With HISS, we obtain for an O vacancy with 2 N in place of 2 O beside it near the interface of amorphous Al$_2$O$_3$ on amorphous SiO$_2$ (1.2 Å into the amorphous Al2O3 from interface 1) (remark: one site in one model; shallow levels aren't counted; includes a wider rearrangement of the stack; a more oxidized form may be more stable) a preferred charge state for a Fermi level at the valence band top of amorphous Al$_2$O$_3$ of 3 e and a stable charge q with the Fermi energy at the amorphous Al$_2$O$_3$ conduction-band edge of -4 e.